Computed values

crystal; system; method; remark; final Ek(remaining atoms) at t = 279 fs [eV]; net potential energy gained by the end of the 279 fs simulation [eV]; cumulative energy removed by heat-bath damping at the end of the run (t = 279 fs) [eV]
rearranged amorphous Si3N4 with F and NH; one impact of a neutral 5 eV O atom, θ = 0°, impact point 0.1 Å from the uppermost Si atom, impact parameter 0.69 Å to an F at +0.6 Å and 0.10 Å to an Si at −0.8 Å relative to the top, Ts = 0 K; r2SCAN molecular dynamics; "the total energy wasn't well conserved; one trajectory, not a mean; a learned potential made the glass"; 2.83; 0.15; 2.11